{"compound": "ZrMo2C3", "space_group": "#194", "method": "LDA", "bulk modulus K [GPa]": 335}
{"compound": "Ba6Ti3Te2O18", "space_group": "#71", "method": "r2SCAN", "bulk modulus K [GPa]": 115}
{"compound": "La2Zn2O5", "space_group": "#62", "method": "r2SCAN+U", "bulk modulus K [GPa]": 124}
{"compound": "BaLa2PdPt2", "space_group": "#63", "method": "r2SCAN+rVV10", "bulk modulus K [GPa]": 53}
{"compound": "KNbSe2", "space_group": "#8", "method": "r2SCAN+rVV10", "bulk modulus K [GPa]": 56}
{"compound": "rosiaite-type NiSb2O6", "space_group": "P-31m", "method": "r2SCAN+U", "bulk modulus K [GPa]": 149}
{"compound": "Hf2Pt2SnGe", "space_group": "#122", "method": "r2SCAN+rVV10", "bulk modulus K [GPa]": 162}
{"compound": "TiTaRu2", "space_group": "#225", "method": "r2SCAN", "bulk modulus K [GPa]": 251}
{"compound": "Ni2Pt", "space_group": "I4/mmm", "method": "r2SCAN", "bulk modulus K [GPa]": 230}
{"compound": "NaGeN", "space_group": "#186", "method": "r2SCAN+rVV10", "bulk modulus K [GPa]": 81}
{"compound": "Gd2Cr3O12", "space_group": "#70", "method": "r2SCAN", "bulk modulus K [GPa]": 72}
{"compound": "Tl2Cd7Te10", "space_group": "#5", "method": "r2SCAN+rVV10", "bulk modulus K [GPa]": 34}
{"compound": "CsSc3O5", "space_group": "Pmmm", "method": "r2SCAN", "bulk modulus K [GPa]": 89}
{"compound": "Zr14N19", "space_group": "#63", "method": "r2SCAN", "bulk modulus K [GPa]": 228}
{"compound": "Nb10O23", "space_group": "#2", "method": "r2SCAN", "bulk modulus K [GPa]": 182}
{"compound": "Ac2SiSe", "space_group": "#141", "method": "r2SCAN", "bulk modulus K [GPa]": 56}
{"compound": "Sr2LaAl3Sn2O12", "space_group": "#142", "method": "r2SCAN+rVV10", "bulk modulus K [GPa]": 151}
{"compound": "La4Bi2O9", "space_group": "#1", "method": "r2SCAN", "bulk modulus K [GPa]": 57}
{"compound": "Sr8Bi3SbO18", "space_group": "#2", "method": "r2SCAN", "bulk modulus K [GPa]": 109}
{"compound": "Ta48CrSi15", "space_group": "#1", "method": "r2SCAN", "bulk modulus K [GPa]": 213}
{"compound": "2-MnP4", "method": "r2SCAN", "bulk modulus K [GPa]": 145}
{"compound": "CaCdFeAlO5", "space_group": "#19", "method": "r2SCAN", "bulk modulus K [GPa]": 147}
{"compound": "Ir3Zn2Al2", "space_group": "I4/mmm", "method": "r2SCAN", "bulk modulus K [GPa]": 215}
{"compound": "Pd12Cu3Sb4", "space_group": "I-43d", "method": "r2SCAN", "bulk modulus K [GPa]": 155}
{"compound": "LiMgAl4V6O16", "space_group": "C2221", "method": "r2SCAN", "bulk modulus K [GPa]": 199}
{"compound": "SrLu2Y9Zn2S10", "space_group": "#129", "method": "r2SCAN", "bulk modulus K [GPa]": 85}
{"compound": "Hf5Sb4", "space_group": "#193", "method": "r2SCAN", "bulk modulus K [GPa]": 118}
{"compound": "MoB2O6", "space_group": "P2/c", "method": "r2SCAN+U+rVV10", "bulk modulus K [GPa]": 42}
{"compound": "La2Cu(SeO3)4", "space_group": "#14", "method": "r2SCAN+U+rVV10", "bulk modulus K [GPa]": 55}
{"compound": "CsHf2N3", "space_group": "#160", "method": "r2SCAN", "bulk modulus K [GPa]": 136}
{"compound": "AcCdSbSe", "space_group": "Pmmn", "method": "r2SCAN+rVV10", "bulk modulus K [GPa]": 54}
{"compound": "Y4O4NI", "space_group": "#164", "method": "r2SCAN+rVV10", "bulk modulus K [GPa]": 113}